Calculated properties

| Crystal | System | Functional | Remark | ΔE vs. bulk WZ (P63mc) + free H<sub>2</sub>O at 0 K [meV per cation] | Energy of the crystal that it was cut from relative to the bulk wurtzite (P63mc) phase [meV per cation] |
|---|---|---|---|---|---|
| free-standing (110) film of 10 cation layers cut from zinc blende (F-43m) AlN | hkl for a 4.4 × 4.4 × 4.4 Å cell, 2×2 in-plane cell, +3 H<sub>2</sub>O per face per 54 Å² | one-shot HSE06 on r²SCAN+rVV10 orbitals and geometries | not checked against measurements | -15.4 | 51.4 |